First-principles data

orthorhombic Li₅NiCl₈ in Cmmm, No. 65 by r²SCAN+U => a-axis electron effective mass 2.5 m_e, effective mass of electrons along the crystallographic c axis 2.6 m_e, electron effective mass along b 18 m_e